DFT results

[DD-r2SCAN + one-dimensional multiphonon theory with HSE06 coupling] AlN (aluminum nitride), Cr atom occupying an Al lattice site (Cr_Al), spin state with total moment 3 μB for defect charge 0 and 4 μB for defect charge -1 (remark: such values missed their lab check badly, and real capture can be far faster): electron trapping cross-section at 300 K, direct multiphonon mechanism, trap charge 0 before capture = 1.1e-22 cm²
[HSE06] a Ge vacancy near the interface of GeO2 on Ge(001), 8.4 Å into the Ge from interface 2, at a site bonded to 4 Ge (remark: one site in one model; one charge is only metastable; not converged with the cell's size; this method missed its lab check): trap energy E_T − E_V for the +1/0 transition, referenced to the Ge valence band = -0.34 eV, (+1/0) charge transition level below the CBM of Ge = 1.00 eV, (+1/0) charge transition level above the VBM of amorphous GeO2 = 2.86 eV, E_C − E_t (+1/0, a-GeO2) = 2.32 eV, trap energy E_T − E_V for the -3/-4 transition, referenced to the Ge valence band = 0.91 eV, (-3/-4) charge transition level below the CBM of Ge = -0.24 eV